Computed values

Na2CuIn2 [R-3m] / DFT-r2SCAN / net magnetic moment 0.00 μB per atom
LiPd(10-11) [P-6m2] / BEEF-vdW, on RPBE's structures / adsorption energy of H by BEEF-vdW -0.46 eV / adsorption energy of S by BEEF-vdW -2.14 eV / adsorption energy of H less that of S by BEEF-vdW 1.69 eV
Hf2TiO6(011) [P21/c] / DFT-r2SCAN / surface energy 1.43 J/m²
Cs2Zn3SnP4(001) [Ibam], against: CdTe / r2SCAN+rVV10 / semilocal ionisation energy 1.68 eV / semilocal electron affinity 1.21 eV